Calculated properties

Zr-substituted wurtzite Al₀.₇₅Sc₀.₂₅N (cation-site fraction 6.25%) with compensating cation vacancies (cation-site fraction 2.08%), (0001) film at +3% biaxial strain, one quasi-random Al32Sc12Zr3N48 cell, single domain
functional: LDA
remark: not checked against measurements
elastic constant C11: 283 GPa
elastic constant C12: 148 GPa
elastic constant C13: 138 GPa
elastic constant C33: 122 GPa
elastic constant C44: 128 GPa

polar orthorhombic (Pca21) Hf₀.₅Zr₀.₅O₂ with Si on 6.25% of the cation sites, (001) film at -2% biaxial strain, one quasi-random Hf15Zr15Si2O64 cell, single domain, axis 1 the long one and 3 along the polarization as counted from fluorite
functional: r²SCAN
remark: not checked against measurements
elastic constant C11: 353 GPa
elastic constant C22: 395 GPa
elastic constant C33: 415 GPa
elastic constant C23: 142 GPa
elastic constant C13: 109 GPa
elastic constant C12: 154 GPa